- an O vacancy with added OH near the interface of nitrided SiO2 on the polar faces of 4H-SiC, 0.9 Å into the amorphous SiO2 from interface 1, the Si face, (0001), of 4H-SiC against nitrided SiO2: HSE06 (remark: one site in one model; a metastable level; a lower structure may be missing; this method missed its lab check) ε(0/-1) − E_VBM, 4H-SiC 2.87 eV